Calculated properties

CsAg4InSnAs4Se12 (space group I-4) by HSE06 → theoretical smallest direct band-gap energy E$_g$,dir 1.57 eV, bandgap calculated with spin–orbit coupling (SOC) 1.49 eV
ordered Bi$_2$Zr$_{0.75}$Ti$_{1.25}$O$_7$ (space group P1) by HSE06 → theoretical smallest direct band-gap energy E$_g$,dir 4.03 eV, bandgap calculated with spin–orbit coupling (SOC) 3.68 eV, density 7.22 g cm⁻³, E$_{hull}$ (compound itself excluded from the hull) 24 meV per atom
NbTiKO$_5$ (space group Pnma) by HSE06+D3 → theoretical smallest direct band-gap energy E$_g$,dir 4.71 eV, density 3.78 g cm⁻³; vs measured: band gap 3.6 eV (powder)
Sn$_6$Ag$_3$Ir$_5$Zr$_8$Sb$_2$ (space group I$\bar{4}$3m) by HSEsol → theoretical smallest direct band-gap energy E$_g$,dir 1.17 eV, bandgap calculated with spin–orbit coupling (SOC) 0.95 eV, density 9.76 g cm⁻³, E$_{hull}$ (compound itself excluded from the hull) 5 meV per atom
CsSi$_3$As$_3$ (space group Pmn2$_1$) by HSE06 → theoretical smallest direct band-gap energy E$_g$,dir 1.30 eV
KMg$_4$P$_3$O$_{12}$ (space group Pnnm) by HSE06 → theoretical smallest direct band-gap energy E$_g$,dir 7.00 eV
MgK$_2$H$_4$ (space group I4/mmm) by HSE06 → theoretical smallest direct band-gap energy E$_g$,dir 4.92 eV, density 1.61 g cm⁻³, E$_{hull}$ (compound itself excluded from the hull) -6 meV per atom
ordered Rb$_{0.5}$Na$_{0.5}$AlC$_2$N$_4$ (space group P2$_1$2$_1$2) by HSE06 → theoretical smallest direct band-gap energy E$_g$,dir 4.57 eV
SrLiAsO$_4$ (space group P6$_3$) by r2SCAN → theoretical smallest direct band-gap energy E$_g$,dir 4.49 eV
BiAg$_3$O$_3$ (space group R3c) by HSE06 → theoretical smallest direct band-gap energy E$_g$,dir 2.78 eV
realgar (As$_4$S$_4$) by HSE06 → theoretical smallest direct band-gap energy E$_g$,dir 2.68 eV
In2Ti2O7 (space group Fd-3m) by r²SCANh → theoretical smallest direct band-gap energy E$_g$,dir 2.10 eV, bandgap calculated with spin–orbit coupling (SOC) 1.91 eV, density 5.97 g cm⁻³, E$_{hull}$ (compound itself excluded from the hull) 111 meV per atom
chalcopyrite AlCuSe$_2$ by HSE06 → theoretical smallest direct band-gap energy E$_g$,dir 2.28 eV; vs measured: band gap 2.67 eV (chalcopyrite, 298 K)
Ba$_3$Si$_4$H$_2$ (space group C2/c) by HSE06 → theoretical smallest direct band-gap energy E$_g$,dir 1.32 eV
Pb$_6$Zn$_7$Rb$_4$Sb$_{10}$ (space group R3c) by HSE06 → theoretical smallest direct band-gap energy E$_g$,dir 0.73 eV, density 6.19 g cm⁻³, E$_{hull}$ (compound itself excluded from the hull) 35 meV per atom
SnCdRb$_2$Te$_4$ (space group I$\bar{4}$2m) by HSE06 → theoretical smallest direct band-gap energy E$_g$,dir 1.83 eV, bandgap calculated with spin–orbit coupling (SOC) 1.27 eV